- (2×2) phase of fcc-site O on Ir(111) at 1/4 ML coverage, O atom (in C5MoO5; bonded to C; O-C 1.13 Å) of reacted Mo(CO)6 (split into C5MoO5 (on Ir and O) and CO (on Ir)), 0.98 nm⁻² coverage: r²SCAN ΔSCF on r²SCAN+rVV10 geometries (remark: not checked against measurements; other products may be lower; a charge-transfer final state, so the main line may lie higher) core-level shift (CLS) of O 1s, after addition of the surface's pre-adsorption work function, with respect to O bound to C in the free hexacarbonylmolybdenum(0) molecule -1.36 eV, final-state (screening) part of the O 1s shift (relative to O bonded to C in gaseous hexacarbonylmolybdenum, after adding the adsorbate-free surface's work function) -2.39 eV